Calculated properties

Compound; Case; Method; Remark; Result
bare W(110); "surface W atom (bonded to H and 10 W, and to B of the adsorbate; 0.1 Å above the adsorbate-free surface's top heavy atom; one of 2 alike) beside intact adsorbed B2H6, coverage 0.88 per nm²"; PBEsol ΔSCF on r²SCAN+rVV10 geometries; "its lab check passed, but had no case like this; partly dissociated, with a bond stretched by over 18%; at best metastable, as a reacted form is lower"; "Fermi-referenced W 4f7/2 XPS binding energy calibrated to a single measured peak 31.09 eV; W 4f7/2 core-level shift with respect to the substrate line -0.30 eV"
amorphous HfO2 between W(110) electrodes; "W atom (bonded to 10 W at 2.61 to 3.24 Å and 2 Hf at 3.18 to 3.32 Å; in the electrode's outer plane) in a stack"; PBEsol ΔSCF on r²SCAN geometries; "atoms' shifts narrowly missed their lab check; one small model of the interface; the stack has a lower, rebuilt form"; "XPS binding energy of W 4f7/2 with respect to the Fermi level, calibrated to a single experimental line 30.73 eV; W 4f core-level shift relative to the mean binding energy inside the electrode -0.41 eV; initial-state W 4f CLS (vs. electrode interior average) -0.29 eV; core-hole screening contribution to the W 4f binding energy shift from the average line position inside the electrode -0.12 eV"